First-principles data

Within GGA-PBEsol, MnB<sub>2</sub>O<sub>4</sub> (space group Pc, monoclinic) is found to have a bandwidth W of the frontier d manifold of 1.35 eV, a largest hopping integral in the frontier d bands of 0.200 eV and an energy spread of the frontier d-orbital levels of 0.82 eV. Within r²SCAN, Sr<sub>2</sub>CoO<sub>2</sub>Cl<sub>2</sub> (space group I4/mmm, tetragonal) (bands: r2scan) is found to have a bandwidth W of the frontier d manifold of 4.91 eV, a largest hopping integral in the frontier d bands of 0.382 eV and an energy spread of the frontier d-orbital levels of 2.29 eV. KNa<sub>2</sub>FeF<sub>6</sub> (space group Fm-3m, cubic) (bands: r2scan) was studied in r²SCAN, where its bandwidth W of the frontier d manifold equals 2.65 eV, its largest hopping integral in the frontier d bands equals 0.021 eV and its energy spread of the frontier d-orbital levels equals 2.52 eV. Within GGA-PBEsol, Ca<sub>2</sub>FeO<sub>4</sub> (space group P2<sub>1</sub>/c, monoclinic) is found to have a bandwidth W of the frontier d manifold of 4.73 eV, a largest hopping integral in the frontier d bands of 0.642 eV and an energy spread of the frontier d-orbital levels of 2.45 eV.